Calculated properties

* ordered GeS0.125Se0.875 (space group Cm), -0.75% uniaxial strain along [010]: rev-vdW-DF2 strain energy 0.213 meV atom⁻¹, uniaxial tensile stress (negative in compression) -0.392 GPa
* ordered Mg0.5Cd0.5Sc2O4 (space group F-43m): r²SCAN+rVV10 calculated direct band gap 4.210 eV
* Mg3Cu2P2S (space group P4/mmm): AM05 average DOS within approximately ±0.2 eV of the Fermi level 0.412 states/eV per atom
* MgSeO4 (space group Cmcm): HSE06@PBE calculated direct band gap 4.989 eV
* AsAlO3 (space group R3m), at 4.5 GPa: DFT-r2SCAN harmonic average of the effective mass of holes over crystal directions 1.401 m_0
* BN (space group P-6m2): rev-vdW-DF2 lowest optical-branch frequency at the BZ center (negative for an imaginary mode) 48.86 cm-1
* Sc3YAl2N6 (space group C2/m): MACE-MPA-0 (machine-learned potential) (remark: without LO-TO splitting) highest Γ-point phonon frequency 607 cm-1
* ordered Zr0.25Hf0.75O2 (space group P2/m): MACE-MPA-0 (machine-learned potential) formation enthalpy -3.65 eV per atom
* ZnAl2Se4, 2D form: DFT-PBEsol (remark: without LO-TO splitting) highest Γ-point phonon frequency 463 cm-1
* Pt2MnGa (space group Fm-3m), on the lattice of Co2MnGa: DFT-r2SCAN average DOS within approximately ±0.2 eV of the Fermi level 0.414 states/eV per atom, average vF 6.646 10⁵ m/s, spin polarization P close to the Fermi level -25.49 %, largest on-site spin moment 3.497 μ_B
* ordered W0.5Mo0.5N (space group Pmm2), +2% uniaxial strain along [100]: DFT-r2SCAN cell length a 2.916 Å, b lattice parameter 2.857 Å, c-axis length 4.947 Å, mass density 12.40 g cm⁻³, mean nearest-neighbor separation 2.174 Å, smallest first-neighbour distance of nitrogen 2.148 Å
* Sr2HfRuO6 (space group P4/mmm): SevenNet-l3i5 (machine-learned potential) lowest optical-branch frequency at the BZ center (negative for an imaginary mode) 68.67 cm-1
* TiReS4, sheet, +0.75% biaxial strain in its plane: DFT-PBEsol workfunction 5.84 eV
* TaTi3Si8 (space group Pmm2): DFT-r2SCAN (remark: doubtful: it includes the strain energy of another functional's geometry) formation enthalpy -0.47 eV per atom
* Cd3GeSSe2Te, 2D form: DFT-HSE06 calculated Eg 0.00 eV
* Mn3NiCu2Al6 (space group P2/m), at 4.5 GPa: DFT-PBE average DOS within approximately ±0.4 eV of the Fermi level 0.457 states/eV per atom, spin polarization P close to the Fermi level -20.46 %, largest on-site spin moment 2.062 μ_B
* LaGaAlSb3 (space group P3m1): PET-MAD-S 1.6 (machine-learned potential) cell volume per atom 34.5 Å³ per atom
* Zr2AlC MAX phase: DFT-PBEsol average DOS within approximately ±0.2 eV of the Fermi level 0.333 states/eV per atom
* 2H-GaAs: GFN1-xTB (tight binding) elastic modulus C44 22.60 GPa, Poisson's ratio from the Hill-averaged bulk and shear moduli 0.274, empirical Vickers hardness estimate 4.366 GPa, longitudinal acoustic velocity (polycrystalline average) 4.316 km s⁻¹, polycrystalline transverse sound velocity 2.408 km s⁻¹, elastic-constant Debye temperature TD 276.4 K; vs observed: GaAs (F-43m): Poisson's ratio = 0.24, Knoop hardness = 7.35 GPa (50 g load), longitudinal speed of sound = 5.15 km/s (acoustic velocity for backward Brillouin scattering), transverse speed of sound = 3.35 km/s (300 K), Debye temperature = 360 K (300 K)
* In4PAs3 (space group P3m1): DFT (LDA) cell volume per atom 26.9 Å³ per atom
* KScSiO4 (space group P63): DFT-PBEsol harmonic average of the effective mass of holes over crystal directions 2.700 m_0
* CoNiCu (space group I4mm), +1% biaxial strain in the (100) plane: PET-OMat-S (machine-learned potential) cell volume per atom 11.3 Å³ per atom
* MnFePt2 (space group I-4m2): WC magnetic moment 0.12 μB/atom
* Sc2Ge2Te5 (space group P-3m1), -1.5% uniaxial strain along [1-100]: rev-vdW-DF2 strain energy 1.407 meV atom⁻¹, uniaxial tensile stress (negative in compression) -1.038 GPa
* Mg5ZnO6 (space group P4/mmm): DFT-r2SCAN formation enthalpy -2.73 eV per atom
* ScTi3C4 (space group Cmmm), +3% biaxial strain in the (010) plane, other dimensions held: DFT-PBE calculated Eg 0.00 eV
* InAl5N5As (space group P3m1): rVV10 average DOS within approximately ±0.4 eV of the Fermi level 0.118 states/eV per atom
* ordered LiTa0.5Nb0.5O3 (space group R-3): DFT-PBEsol cell volume per atom 10.6 Å³ per atom
* PtNi3Si4 (space group R3): DFT-PBE cell volume per atom 12.4 Å³ per atom
* Al8AsP3Sb4 (space group R3m), +1% uniaxial strain along [11-20]: DFT-PBE calculated Eg 0.34 eV
* A-type Y2O3 (space group P-3m1): AM05 (remark: doubtful: it includes the strain energy of another functional's geometry) formation enthalpy -3.49 eV per atom; vs observed: Y2O3 (Ia-3): formation enthalpy = -1900 kJ/mol (298 K)
* Sr2ZnN2 (space group I4/mmm), -1% biaxial strain in the (100) plane: DFT-PBEsol strain energy 2.099 meV atom⁻¹, average in-plane normal stress (+ tensile, − compressive) -1.757 GPa